B3LYP-D4/C-PCM with no outer waters predicts that TaOF$_5$²⁻ (aq) (singlet state, octahedral geometry) has a zero-point energy of 30.8 kJ/mol and a CN of Ta of 6.
DD-r2SCAN predicts that substitutional Co on the Si site in 4H-carborundum (lowest-energy configuration for each charge state) (remark: the spin is unsure; not checked against measurements) has a (1-/2-) level relative to the valence band maximum of 2.07 eV, a pressure coefficient of ε(-1/-2) − E$_V$ of 10 meV/GPa and a pressure coefficient of the energy separation from the (-1/-2) level up to the CBM of -7 meV/GPa.
PBEsol predicts that delafossite palladium cobalt oxide (No. 166) has a hexagonal lattice constant a of 2.814 angstrom and a c-axis length of the hexagonal unit cell of 17.622 angstrom.
r2SCAN on r2SCAN+rVV10 geometries gives one N2 molecule in Si$_4$O$_5$N$_2$ glass (migration bottleneck of one amorphous cell, 6 Si, 3 N and 3 O in the ring, nearest atom of the unperturbed glass 1.89 Å from the centre, shortest contact N···O = 2.50 Å) (remark: not checked against measurements; a learned potential made the glass) an overall permeation barrier along the optimal minimum-energy path (MEP) through the glass, referenced to the isolated gas species of 1.73 eV and a diffusion energy barrier ΔE$_{diff}$ (top of the easiest pathway through the glass, with the lowest-energy site as zero) of 1.77 eV.
PBEsol on r2SCAN+rVV10 geometries gives a free-standing (111) slab of nonpolar orthorhombic (Pbcn) Hf$_{0.5}$Zr$_{0.5}$O$_2$ with 5 cation layers (hkl relative to a 4.9 Å × 5.7 Å × 5.2 Å cell, alternating Hf and Zr cation planes, each surface covered with 2 H$_2$O per 48 Å² cell) (remark: not checked against measurements; sensitive to the arrangement of H) an absolute value of the vacuum-level discontinuity across the film of 0.16 eV.
transition-state theory on rev-vdW-DF2//r2SCAN+rVV10 gives the etch step (*O)2SiF2 + HF(g) + HF(g) → (*O)SiF3 + *OH + HF(g) (HF breaking the Si-O back bond, with a second HF as the proton's relay) on amorphous SiO2 with 4.1 F per nm² (at the Si that starts bonded to F at 1.56, F at 1.58, O at 1.60 and O at 1.61 Å, whose 1.61 Å bond breaks, 1.45 nm² cell) (remark: r2SCAN+rVV10 missed its lab check on barriers; a lower adsorbed state, with the proton already passed, may exist; one patch of a glass that a learned potential made; one site of one small amorphous model; the surface is metastable, as it has a lower form) a log₁₀ of the surface reaction rate constant k (s⁻¹) from the adsorbed state at 25 °C of 2.2, a log₁₀ of the surface reaction rate constant k (s⁻¹) from the adsorbed state at 250 °C of 6.2 and a log₁₀ of the surface reaction rate constant k (s⁻¹) from the adsorbed state at 600 °C of 8.3.
r2SCAN on r2SCAN+rVV10 geometries gives an O atom (bonded to C and Si; accepting an H bond from O; one of 3 alike) of intact adsorbed Si(OEt)4 on OH-terminated amorphous InGaZnO$_4$ (6.9 OH nm⁻²) (surface concentration Γ = 0.86 nm⁻²) (remark: one small patch, and a learned potential made the glass; the surface is metastable, as it has a lower form; partly dissociated, with a bond stretched by over 18%; a bond of the surface opens) a ground-state partial charge on O from Bader analysis of -1.36 e, an O Bader charge (core-hole state, incl. hole charge) of -0.79 e, a Bader electrons gained by the adsorbate upon core-hole creation (overestimates the charge transfer) of 0.13 and a CLS_max − CLS_min for O 1s over like atoms (initial state) of 0.18 eV.
PBEsol gives a 4-atom Au cluster on Ti(0001) (lowest form found, unreacted with the surface) (remark: the same calculation in r2SCAN+rVV10 missed its lab check; the program warned about an electronic state; the slab's magnetism may be an artefact) an E$_b$ = [n E$_{adatom}$/slab − E$_{cluster}$/slab − (n − 1) E$_{slab}$]/n of -0.02 eV, an energy cost of splitting off one atom as an isolated adatom of -0.03 eV, a per-atom energy with the bulk metal as zero of -0.94 eV, a per-atom atomisation energy of the adsorbed cluster into gas-phase atoms, leaving the clean slab of 4.68 eV and a fragmentation energy into adsorbed clusters of 2 and 2 atoms of 0.03 eV.
B2GP-PLYP-D3(BJ)//ωB97X-D3(BJ) gives the gas-phase DEA reaction AlHCl + e⁻ → AlH⁻ + Cl (remark: not checked against measurements) a thermochemical onset at 0 K of 3.54 eV.
r2SCAN ΔSCF on r2SCAN+rVV10 geometries gives a surface Cu atom (bonded to 9 Cu, and to Si and I of the adsorbate; level with the adsorbate-free surface's top heavy atom) beside reacted SiH2I2 (split into H2ISi (on Cu) and I (on Cu)) on bare Cu(111) slab (surface concentration Γ = 1.14 nm⁻²) (remark: its lab check passed, but had no case like this; other products may be lower) an E$_B$(Cu 2p3/2) (E$_F$ = 0, calibrated to one experimental line) of 933.16 eV, a Cu 2p3/2 core-level shift with respect to the substrate line of 0.36 eV, a Cu 2p3/2 initial-state shift vs. the substrate line of 0.37 eV and a screening component of the substrate-referenced copper 2p3/2 binding-energy shift of -0.01 eV.
ωB97M-V//ωB97X-D3(BJ) gives gaseous HfCpBr (name: bromo(cyclopentadienyl)hafnium) (remark: not checked against measurements; a ground state's spin is unsure; spin-contaminated) an IE_v of 6.75 eV, an AIE of 6.53 eV, an EA_vert of 0.62 eV and an adiabatic electron affinity of 0.66 eV.
r2SCAN with HSE06 band edges predicts that interstitial Ar in InAl7N8 (Cm) (an ordered alloy, in the growth that favours it most, with chemical potentials relative to the elements of 0 eV for Ar) (remark: a lower state may be missing; not checked against measurements) has an E$_{form}$ at the VBM (q = +1) of 7.30 eV, an E$_{form}$ at the VBM (q = 0) of 9.53 eV, an E$_{form}$ at the VBM (q = -2) of 19.30 eV and a formation energy with the Fermi level at midgap of 9.53 eV.